Calculated properties

Compound  System  Method  Remark  Net Ru growth per cycle (100 °C) [atoms/nm²]
thermal ALD of ruthenium films on Ru(10-11) from the trimethylenemethane complex Ru(tmm)(CO)3 with O2 as the second reactant  doses: 10 Pa for 2 s then 100 Pa for 10 s, with 5 s purges, tmm: trimethylenemethane  a mean-field microkinetic model on r2SCAN+rVV10//rev-vdW-DF2 (worse than guessing on published processes)  this model missed its lab check; the model has no sink for the precursor's carbon, so any that stays limits growth; saturation is unsure, as dense layers rebuild the surface; no growth of Ru, with solid RuO2 favoured; that may be false, as this functional puts deposition too far uphill  0.00